Relaxed structures from a DFT study of a neutral Bi atom on Si's site in clean Si(001)-2×1, strained by −3.0% in its plane

They can include metastable forms and reference structures, such as a clean host or a free molecule. Learned potentials proposed many of the starting structures, and made any amorphous part.

A slab (BiH32Si223, net moment 1 μB), relaxed in r2SCAN+rVV10 with the first 64 atoms held:
256
Lattice="14.9135 0 0 0 14.9135 0 0 0 32.5" pbc="T T F"
H 1.111 1.864 6
H 2.618 1.864 6
H 4.839 1.864 6
H 6.346 1.864 6
H 8.568 1.864 6
H 10.074 1.864 6
H 12.296 1.864 6
H 13.803 1.864 6
H 1.111 5.593 6
H 2.618 5.593 6
H 4.839 5.593 6
H 6.346 5.593 6
H 8.568 5.593 6
H 10.074 5.593 6
H 12.296 5.593 6
H 13.803 5.593 6
H 1.111 9.321 6
H 2.618 9.321 6
H 4.839 9.321 6
H 6.346 9.321 6
H 8.568 9.321 6
H 10.074 9.321 6
H 12.296 9.321 6
H 13.803 9.321 6
H 1.111 13.049 6
H 2.618 13.049 6
H 4.839 13.049 6
H 6.346 13.049 6
H 8.568 13.049 6
H 10.074 13.049 6
H 12.296 13.049 6
H 13.803 13.049 6
Si 0 1.864 6.993
Si 3.728 1.864 6.993
Si 7.457 1.864 6.993
Si 11.185 1.864 6.993
Si 0 5.593 6.993
Si 3.728 5.593 6.993
Si 7.457 5.593 6.993
Si 11.185 5.593 6.993
Si 0 9.321 6.993
Si 3.728 9.321 6.993
Si 7.457 9.321 6.993
Si 11.185 9.321 6.993
Si 0 13.049 6.993
Si 3.728 13.049 6.993
Si 7.457 13.049 6.993
Si 11.185 13.049 6.993
Si 0 0 8.38
Si 3.728 0 8.38
Si 7.457 0 8.38
Si 11.185 0 8.38
Si 0 3.728 8.38
Si 3.728 3.728 8.38
Si 7.457 3.728 8.38
Si 11.185 3.728 8.38
Si 0 7.457 8.38
Si 3.728 7.457 8.38
Si 7.457 7.457 8.38
Si 11.185 7.457 8.38
Si 0 11.185 8.38
Si 3.728 11.185 8.38
Si 7.457 11.185 8.38
Si 11.185 11.185 8.38
Si 1.864 0 9.764
Si 5.593 0 9.772
Si 9.321 0 9.764
Si 13.049 0 9.772
Si 1.864 3.728 9.765
Si 5.592 3.729 9.772
Si 9.321 3.728 9.764
Si 13.049 3.729 9.771
Si 1.865 7.457 9.764
Si 5.593 7.457 9.772
Si 9.321 7.457 9.764
Si 13.049 7.457 9.771
Si 1.864 11.185 9.765
Si 5.592 11.185 9.771
Si 9.321 11.185 9.764
Si 13.049 11.185 9.771
Si 9.321 1.864 11.149
Si 1.865 5.593 11.149
Si 9.321 5.593 11.149
Si 1.865 9.321 11.149
Si 9.321 9.321 11.149
Si 9.321 13.049 11.149
Si 1.865 1.864 11.15
Si 5.593 1.864 11.163
Si 13.049 1.864 11.163
Si 5.593 5.593 11.163
Si 13.049 5.593 11.163
Si 5.593 9.321 11.163
Si 13.049 9.321 11.163
Si 1.865 13.05 11.15
Si 5.593 13.049 11.163
Si 13.049 13.049 11.163
Si 0.007 1.864 12.545
Si 3.721 1.864 12.546
Si 7.465 1.864 12.545
Si 11.177 1.865 12.545
Si 0.008 5.592 12.544
Si 3.721 5.593 12.546
Si 7.465 5.592 12.546
Si 11.177 5.593 12.545
Si 0.008 9.32 12.544
Si 3.721 9.321 12.546
Si 7.465 9.321 12.545
Si 11.177 9.321 12.545
Si 0.007 13.049 12.545
Si 7.465 13.049 12.546
Si 11.177 13.05 12.545
Si 3.721 13.05 12.546
Si 0.007 0 13.934
Si 3.715 0 13.936
Si 7.467 0 13.934
Si 11.167 0.001 13.935
Si 0.018 3.729 13.933
Si 3.719 3.729 13.934
Si 7.475 3.728 13.935
Si 11.175 3.729 13.934
Si 0.009 7.456 13.933
Si 3.712 7.457 13.936
Si 7.466 7.456 13.935
Si 11.166 7.457 13.935
Si 0.018 11.184 13.933
Si 3.719 11.186 13.934
Si 7.475 11.184 13.935
Si 11.175 11.185 13.934
Si 1.859 0 15.345
Si 5.592 0 15.302
Si 13.043 0 15.3
Si 1.869 3.729 15.349
Si 5.597 3.728 15.298
Si 13.054 3.728 15.296
Si 1.858 7.457 15.349
Si 5.589 7.457 15.3
Si 13.044 7.457 15.296
Si 1.869 11.184 15.349
Si 5.597 11.185 15.298
Si 13.054 11.185 15.296
Si 9.316 0 15.351
Si 9.326 3.729 15.351
Si 9.315 7.457 15.351
Si 9.326 11.185 15.351
Si 1.864 1.863 16.745
Si 5.597 1.866 16.68
Si 13.048 1.866 16.678
Si 1.864 5.593 16.749
Si 5.593 5.591 16.679
Si 13.048 5.592 16.675
Si 1.864 9.32 16.75
Si 5.593 9.322 16.679
Si 13.048 9.321 16.676
Si 5.597 13.047 16.68
Si 13.048 13.047 16.678
Si 1.864 13.051 16.744
Si 9.321 1.864 16.75
Si 9.318 5.593 16.751
Si 9.318 9.321 16.752
Si 9.321 13.049 16.75
Si 3.763 1.862 18.097
Si 7.425 1.871 18.109
Si 11.221 1.865 18.106
Si 14.878 1.863 18.099
Si 3.764 5.596 18.103
Si 7.418 5.59 18.108
Si 11.221 5.592 18.101
Si 14.875 5.591 18.1
Si 3.764 9.317 18.104
Si 7.419 9.324 18.108
Si 11.221 9.32 18.101
Si 14.875 9.324 18.101
Si 7.425 13.043 18.108
Si 11.221 13.047 18.105
Si 3.763 13.051 18.097
Si 14.878 13.051 18.099
Si 3.805 0 19.489
Si 7.424 0 19.488
Si 11.268 -0.001 19.493
Si 14.877 0 19.49
Si 3.764 3.726 19.483
Si 7.386 3.732 19.508
Si 11.213 3.731 19.494
Si 14.837 3.725 19.49
Si 3.812 7.456 19.5
Si 7.414 7.457 19.493
Si 11.262 7.456 19.491
Si 14.879 7.457 19.486
Si 3.764 11.187 19.483
Si 7.385 11.183 19.508
Si 11.213 11.182 19.494
Si 14.837 11.19 19.49
Si 1.886 0 20.768
Si 1.844 3.728 20.766
Si 9.304 3.745 20.798
Si 1.886 7.456 20.768
Si 9.342 7.455 20.765
Si 1.844 11.187 20.766
Si 9.303 11.167 20.799
Si 9.349 14.912 20.766
Si 5.619 0 20.978
Si 13.079 0 20.991
Si 5.558 3.728 20.984
Si 13.021 3.719 20.977
Si 5.621 7.457 21.001
Si 13.076 7.457 20.981
Si 5.558 11.186 20.984
Si 13.021 11.196 20.977
Si 1.862 1.865 22.136
Si 9.323 1.86 22.14
Si 1.864 5.591 22.136
Si 1.864 9.322 22.135
Si 1.862 13.049 22.137
Si 9.324 13.051 22.142
Si 9.287 5.62 22.16
Si 9.286 9.291 22.158
Si 5.585 1.86 22.404
Si 13.043 1.865 22.417
Si 5.595 5.582 22.418
Si 13.067 5.586 22.394
Si 5.595 9.332 22.418
Si 13.066 9.329 22.393
Si 13.043 13.05 22.418
Si 5.585 13.055 22.404
Si 3.633 1.747 23.699
Si 11.088 1.737 23.712
Si 0.091 1.981 23.698
Si 7.544 1.955 23.687
Si 0.096 5.468 23.701
Si 7.552 5.487 23.696
Si 11.103 5.63 23.667
Si 3.636 5.709 23.696
Si 3.635 9.208 23.694
Si 11.101 9.29 23.664
Si 0.096 9.442 23.699
Si 7.551 9.424 23.696
Si 0.091 12.93 23.699
Si 7.543 12.956 23.689
Si 3.633 13.171 23.7
Si 11.089 13.183 23.715
Si 0.993 -0.001 24.444
Si 8.462 -0.001 24.442
Si 2.732 3.73 24.446
Si 0.99 7.455 24.445
Si 2.732 11.188 24.445
Si 10.135 3.691 24.454
Si 10.134 11.229 24.454
Si 10.503 7.46 24.954
Si 3.192 0.003 25.236
Si 0.532 3.723 25.239
Si 7.937 3.71 25.2
Si 3.194 7.459 25.227
Si 0.532 11.187 25.238
Si 7.935 11.2 25.2
Si 10.657 0.004 25.259
Bi 7.825 7.456 25.483

A slab (BiH32Si223, net moment 1 μB), relaxed in r2SCAN+rVV10 with the first 64 atoms held:
256
Lattice="14.9135 0 0 0 14.9135 0 0 0 32.5" pbc="T T F"
H 1.111 1.864 6
H 2.618 1.864 6
H 4.839 1.864 6
H 6.346 1.864 6
H 8.568 1.864 6
H 10.074 1.864 6
H 12.296 1.864 6
H 13.803 1.864 6
H 1.111 5.593 6
H 2.618 5.593 6
H 4.839 5.593 6
H 6.346 5.593 6
H 8.568 5.593 6
H 10.074 5.593 6
H 12.296 5.593 6
H 13.803 5.593 6
H 1.111 9.321 6
H 2.618 9.321 6
H 4.839 9.321 6
H 6.346 9.321 6
H 8.568 9.321 6
H 10.074 9.321 6
H 12.296 9.321 6
H 13.803 9.321 6
H 1.111 13.049 6
H 2.618 13.049 6
H 4.839 13.049 6
H 6.346 13.049 6
H 8.568 13.049 6
H 10.074 13.049 6
H 12.296 13.049 6
H 13.803 13.049 6
Si 0 1.864 6.993
Si 3.728 1.864 6.993
Si 7.457 1.864 6.993
Si 11.185 1.864 6.993
Si 0 5.593 6.993
Si 3.728 5.593 6.993
Si 7.457 5.593 6.993
Si 11.185 5.593 6.993
Si 0 9.321 6.993
Si 3.728 9.321 6.993
Si 7.457 9.321 6.993
Si 11.185 9.321 6.993
Si 0 13.049 6.993
Si 3.728 13.049 6.993
Si 7.457 13.049 6.993
Si 11.185 13.049 6.993
Si 0 0 8.38
Si 3.728 0 8.38
Si 7.457 0 8.38
Si 11.185 0 8.38
Si 0 3.728 8.38
Si 3.728 3.728 8.38
Si 7.457 3.728 8.38
Si 11.185 3.728 8.38
Si 0 7.457 8.38
Si 3.728 7.457 8.38
Si 7.457 7.457 8.38
Si 11.185 7.457 8.38
Si 0 11.185 8.38
Si 3.728 11.185 8.38
Si 7.457 11.185 8.38
Si 11.185 11.185 8.38
Si 1.864 0 9.764
Si 5.592 0 9.771
Si 9.321 0 9.764
Si 13.049 0 9.771
Si 1.864 3.728 9.765
Si 5.593 3.728 9.771
Si 9.321 3.728 9.764
Si 13.049 3.728 9.771
Si 1.864 7.457 9.764
Si 5.592 7.457 9.772
Si 9.321 7.457 9.764
Si 13.049 7.457 9.772
Si 1.864 11.185 9.765
Si 5.593 11.185 9.771
Si 9.321 11.185 9.764
Si 13.049 11.185 9.771
Si 1.864 1.863 11.15
Si 9.321 1.864 11.149
Si 1.864 5.593 11.15
Si 9.321 5.593 11.15
Si 1.864 9.321 11.15
Si 9.321 9.321 11.149
Si 9.321 13.049 11.149
Si 1.864 13.05 11.15
Si 5.593 1.864 11.163
Si 13.049 1.864 11.163
Si 5.593 5.593 11.163
Si 13.049 5.593 11.163
Si 5.593 9.321 11.163
Si 13.049 9.321 11.163
Si 5.593 13.049 11.163
Si 13.049 13.049 11.162
Si 0.007 1.863 12.544
Si 3.721 1.865 12.545
Si 7.465 1.863 12.545
Si 11.177 1.865 12.545
Si 0.007 5.592 12.546
Si 3.721 5.593 12.545
Si 7.465 5.592 12.545
Si 11.177 5.593 12.546
Si 0.008 9.321 12.546
Si 3.721 9.321 12.545
Si 7.465 9.321 12.546
Si 11.177 9.322 12.546
Si 3.721 13.05 12.545
Si 7.465 13.049 12.545
Si 11.177 13.05 12.545
Si 0.007 13.05 12.544
Si 0.012 0 13.936
Si 3.72 0 13.934
Si 7.474 0 13.935
Si 11.175 0 13.934
Si 0.01 3.726 13.933
Si 3.711 3.729 13.935
Si 7.467 3.728 13.934
Si 11.168 3.728 13.935
Si 0.017 7.456 13.936
Si 3.72 7.457 13.934
Si 7.476 7.456 13.935
Si 11.177 7.457 13.934
Si 0.01 11.187 13.933
Si 3.711 11.186 13.935
Si 7.467 11.185 13.934
Si 11.168 11.186 13.935
Si 1.867 0 15.345
Si 5.598 0 15.299
Si 13.049 0 15.303
Si 1.859 3.728 15.349
Si 5.589 3.728 15.297
Si 13.046 3.725 15.296
Si 1.87 7.457 15.35
Si 5.598 7.457 15.297
Si 13.053 7.457 15.3
Si 1.859 11.185 15.349
Si 5.589 11.186 15.297
Si 13.046 11.188 15.296
Si 9.326 0 15.351
Si 9.316 3.728 15.351
Si 9.328 7.457 15.351
Si 9.316 11.185 15.351
Si 1.861 1.861 16.745
Si 5.593 1.865 16.678
Si 13.042 1.865 16.683
Si 1.866 5.592 16.749
Si 5.596 5.592 16.676
Si 13.053 5.588 16.675
Si 1.866 9.321 16.749
Si 5.596 9.321 16.676
Si 13.053 9.325 16.675
Si 5.593 13.049 16.679
Si 13.042 13.049 16.683
Si 1.861 13.052 16.745
Si 9.319 1.863 16.751
Si 9.325 5.592 16.75
Si 9.325 9.321 16.751
Si 9.319 13.05 16.751
Si 3.761 1.861 18.098
Si 7.42 1.864 18.106
Si 11.214 1.868 18.112
Si 14.875 1.86 18.101
Si 3.768 5.589 18.1
Si 7.424 5.594 18.103
Si 11.228 5.583 18.101
Si 14.879 5.595 18.102
Si 3.768 9.324 18.1
Si 7.424 9.32 18.103
Si 11.228 9.329 18.101
Si 14.879 9.319 18.103
Si 11.214 13.045 18.112
Si 3.761 13.052 18.098
Si 7.42 13.05 18.106
Si 14.875 13.054 18.101
Si 3.757 0 19.489
Si 7.369 0 19.497
Si 11.209 0 19.497
Si 14.828 0 19.497
Si 3.803 3.722 19.488
Si 7.428 3.73 19.493
Si 11.254 3.729 19.51
Si 14.877 3.726 19.484
Si 3.77 7.456 19.484
Si 7.388 7.457 19.494
Si 11.246 7.456 19.472
Si 14.839 7.457 19.497
Si 3.804 11.191 19.488
Si 7.428 11.184 19.493
Si 11.254 11.184 19.51
Si 14.877 11.188 19.484
Si 9.327 7.457 20.743
Si 1.836 0 20.771
Si 9.285 0 20.778
Si 1.884 3.728 20.766
Si 9.335 3.744 20.8
Si 1.851 7.457 20.768
Si 1.884 11.187 20.766
Si 9.335 11.171 20.8
Si 5.554 0 20.989
Si 13.012 -0.001 20.99
Si 5.62 3.717 20.975
Si 13.083 3.724 20.985
Si 5.569 7.456 20.981
Si 13.028 7.456 20.992
Si 5.62 11.196 20.975
Si 13.083 11.189 20.985
Si 1.86 1.866 22.138
Si 1.87 5.592 22.136
Si 9.367 5.632 22.142
Si 1.87 9.323 22.135
Si 9.367 9.282 22.142
Si 1.861 13.048 22.139
Si 9.311 1.865 22.154
Si 9.312 13.05 22.155
Si 5.591 1.863 22.417
Si 13.047 1.863 22.415
Si 5.578 5.582 22.392
Si 13.054 5.583 22.41
Si 5.578 9.33 22.392
Si 13.054 9.33 22.41
Si 5.592 13.05 22.417
Si 13.047 13.05 22.415
Si 7.56 5.613 23.628
Si 7.56 9.299 23.628
Si 0.091 1.746 23.704
Si 7.537 1.719 23.725
Si 3.631 1.983 23.7
Si 11.091 1.972 23.707
Si 3.638 5.468 23.701
Si 11.1 5.507 23.698
Si 0.098 5.709 23.693
Si 0.098 9.203 23.693
Si 3.638 9.445 23.7
Si 11.1 9.406 23.697
Si 3.632 12.93 23.701
Si 11.091 12.942 23.708
Si 0.091 13.165 23.704
Si 7.537 13.194 23.725
Si 2.731 0 24.446
Si 0.996 3.728 24.447
Si 8.495 3.671 24.429
Si 2.743 7.456 24.44
Si 0.997 11.183 24.447
Si 8.494 11.24 24.429
Si 10.18 0 24.461
Si 10.687 7.457 24.876
Si 0.533 -0.001 25.238
Si 3.196 3.725 25.241
Si 10.681 3.737 25.216
Si 0.543 7.456 25.228
Si 3.197 11.187 25.241
Si 10.68 11.176 25.216
Si 7.982 -0.001 25.272
Bi 8.023 7.456 25.519

A slab (BiH32Si223, net moment 1 μB), relaxed in r2SCAN+rVV10 with the first 64 atoms held:
256
Lattice="14.9135 0 0 0 14.9135 0 0 0 32.5" pbc="T T F"
H 1.111 1.864 6
H 2.618 1.864 6
H 4.839 1.864 6
H 6.346 1.864 6
H 8.568 1.864 6
H 10.074 1.864 6
H 12.296 1.864 6
H 13.803 1.864 6
H 1.111 5.593 6
H 2.618 5.593 6
H 4.839 5.593 6
H 6.346 5.593 6
H 8.568 5.593 6
H 10.074 5.593 6
H 12.296 5.593 6
H 13.803 5.593 6
H 1.111 9.321 6
H 2.618 9.321 6
H 4.839 9.321 6
H 6.346 9.321 6
H 8.568 9.321 6
H 10.074 9.321 6
H 12.296 9.321 6
H 13.803 9.321 6
H 1.111 13.049 6
H 2.618 13.049 6
H 4.839 13.049 6
H 6.346 13.049 6
H 8.568 13.049 6
H 10.074 13.049 6
H 12.296 13.049 6
H 13.803 13.049 6
Si 0 1.864 6.993
Si 3.728 1.864 6.993
Si 7.457 1.864 6.993
Si 11.185 1.864 6.993
Si 0 5.593 6.993
Si 3.728 5.593 6.993
Si 7.457 5.593 6.993
Si 11.185 5.593 6.993
Si 0 9.321 6.993
Si 3.728 9.321 6.993
Si 7.457 9.321 6.993
Si 11.185 9.321 6.993
Si 0 13.049 6.993
Si 3.728 13.049 6.993
Si 7.457 13.049 6.993
Si 11.185 13.049 6.993
Si 0 0 8.38
Si 3.728 0 8.38
Si 7.457 0 8.38
Si 11.185 0 8.38
Si 0 3.728 8.38
Si 3.728 3.728 8.38
Si 7.457 3.728 8.38
Si 11.185 3.728 8.38
Si 0 7.457 8.38
Si 3.728 7.457 8.38
Si 7.457 7.457 8.38
Si 11.185 7.457 8.38
Si 0 11.185 8.38
Si 3.728 11.185 8.38
Si 7.457 11.185 8.38
Si 11.185 11.185 8.38
Si 1.864 0 9.764
Si 5.593 0 9.771
Si 9.321 0 9.764
Si 13.049 0.001 9.771
Si 1.864 3.728 9.764
Si 5.593 3.728 9.771
Si 9.321 3.728 9.764
Si 13.049 3.728 9.772
Si 1.864 7.457 9.765
Si 5.593 7.457 9.771
Si 9.321 7.457 9.764
Si 13.049 7.457 9.772
Si 1.864 11.186 9.764
Si 5.593 11.185 9.771
Si 9.321 11.185 9.764
Si 13.049 11.185 9.772
Si 1.865 1.864 11.149
Si 9.321 1.864 11.149
Si 1.864 5.592 11.15
Si 9.321 5.592 11.149
Si 1.864 9.321 11.15
Si 9.321 9.321 11.15
Si 9.32 13.05 11.149
Si 5.594 1.864 11.162
Si 13.05 1.864 11.164
Si 5.593 5.592 11.163
Si 13.049 5.592 11.163
Si 5.593 9.321 11.163
Si 13.049 9.321 11.164
Si 1.864 13.05 11.15
Si 5.593 13.049 11.163
Si 13.047 13.05 11.161
Si 0.009 1.864 12.546
Si 3.722 1.864 12.544
Si 7.465 1.864 12.545
Si 11.177 1.864 12.546
Si 0.008 5.591 12.545
Si 3.721 5.592 12.545
Si 7.465 5.591 12.546
Si 11.177 5.593 12.546
Si 0.008 9.322 12.546
Si 3.721 9.321 12.544
Si 7.465 9.321 12.546
Si 11.177 9.321 12.546
Si 0.005 13.049 12.543
Si 7.465 13.049 12.545
Si 3.721 13.051 12.546
Si 11.175 13.051 12.544
Si 3.715 0.002 13.936
Si 7.468 0 13.935
Si 11.167 0 13.936
Si 0.016 3.728 13.937
Si 3.72 3.728 13.933
Si 7.476 3.727 13.936
Si 11.175 3.728 13.935
Si 0.01 7.456 13.934
Si 3.712 7.457 13.934
Si 7.467 7.456 13.934
Si 11.167 7.457 13.936
Si 0.013 11.187 13.935
Si 3.719 11.185 13.932
Si 7.474 11.185 13.935
Si 11.173 11.187 13.934
Si 0.01 14.912 13.932
Si 5.592 0.001 15.302
Si 13.046 0.001 15.295
Si 1.87 3.727 15.349
Si 5.598 3.725 15.297
Si 13.052 3.728 15.301
Si 1.86 7.455 15.349
Si 5.589 7.456 15.298
Si 13.045 7.456 15.297
Si 1.867 11.189 15.344
Si 5.596 11.187 15.297
Si 13.049 11.187 15.3
Si 1.861 14.91 15.347
Si 9.315 0.001 15.353
Si 9.327 3.727 15.352
Si 9.315 7.456 15.352
Si 9.325 11.187 15.351
Si 1.861 1.86 16.745
Si 5.6 1.865 16.683
Si 13.047 1.862 16.679
Si 1.866 5.591 16.749
Si 5.594 5.59 16.675
Si 13.047 5.594 16.678
Si 1.853 9.325 16.739
Si 5.59 9.322 16.675
Si 9.318 9.322 16.749
Si 13.038 9.32 16.677
Si 5.598 13.049 16.68
Si 13.054 13.053 16.676
Si 9.323 1.864 16.755
Si 9.323 5.591 16.752
Si 1.877 13.049 16.75
Si 9.323 13.051 16.753
Si 3.763 1.849 18.094
Si 7.427 1.868 18.115
Si 11.222 1.861 18.11
Si 14.876 1.864 18.101
Si 3.768 5.589 18.102
Si 7.419 5.586 18.102
Si 11.222 5.596 18.109
Si 14.877 5.588 18.1
Si 3.753 9.332 18.087
Si 7.417 9.328 18.101
Si 11.213 9.311 18.11
Si 14.868 9.324 18.095
Si 3.776 13.051 18.113
Si 7.423 13.051 18.109
Si 11.226 13.06 18.101
Si 14.889 13.05 18.096
Si 3.827 0.001 19.508
Si 7.435 0 19.5
Si 11.266 0 19.507
Si 3.756 3.712 19.478
Si 7.392 3.734 19.511
Si 11.223 3.731 19.493
Si 14.827 3.725 19.494
Si 3.779 7.47 19.471
Si 7.416 7.457 19.478
Si 11.24 7.451 19.515
Si 14.852 7.458 19.479
Si 3.775 11.182 19.496
Si 7.383 11.186 19.501
Si 11.23 11.19 19.477
Si 14.846 11.188 19.486
Si 14.893 14.911 19.486
Si 1.901 -0.001 20.773
Si 9.348 0.019 20.794
Si 1.838 3.714 20.764
Si 9.314 3.736 20.794
Si 1.86 7.46 20.753
Si 9.31 7.453 20.799
Si 1.85 11.184 20.77
Si 9.314 11.201 20.761
Si 5.602 7.502 20.947
Si 5.645 0.011 21.007
Si 5.555 3.683 20.976
Si 13.02 3.727 20.995
Si 13.064 7.444 20.995
Si 5.574 11.183 21.003
Si 13.031 11.192 20.969
Si 13.097 14.912 20.981
Si 1.891 1.861 22.149
Si 1.794 5.592 22.108
Si 1.868 9.315 22.133
Si 9.338 9.341 22.127
Si 1.88 13.047 22.141
Si 9.335 13.053 22.147
Si 9.378 1.881 22.163
Si 9.378 5.593 22.166
Si 5.384 5.611 22.276
Si 13.069 1.855 22.407
Si 13.012 5.586 22.435
Si 5.604 9.316 22.436
Si 13.066 9.33 22.387
Si 13.066 13.046 22.404
Si 5.613 13.051 22.427
Si 5.647 1.861 22.466
Si 3.664 1.741 23.718
Si 11.128 1.786 23.697
Si 7.637 1.942 23.738
Si 0.107 1.978 23.697
Si 0.059 5.464 23.701
Si 3.537 5.721 23.673
Si 3.632 9.193 23.701
Si 11.12 9.232 23.681
Si 0.096 9.436 23.694
Si 7.587 9.48 23.698
Si 0.105 12.929 23.697
Si 7.57 12.911 23.719
Si 3.651 13.165 23.708
Si 11.118 13.167 23.702
Si 11.071 5.645 23.753
Bi 7.399 5.405 23.997
Si 2.717 3.711 24.44
Si 0.979 7.446 24.439
Si 2.739 11.183 24.444
Si 10.198 11.201 24.446
Si 1.005 14.911 24.448
Si 8.538 14.862 24.422
Si 8.648 7.63 24.55
Si 10.505 3.68 24.867
Si 10.722 0.009 25.216
Si 0.523 3.722 25.237
Si 3.178 7.45 25.243
Si 0.54 11.181 25.232
Si 3.203 14.907 25.244
Si 10.836 7.485 25.251
Si 8.004 11.192 25.271
Si 8.216 3.379 25.574
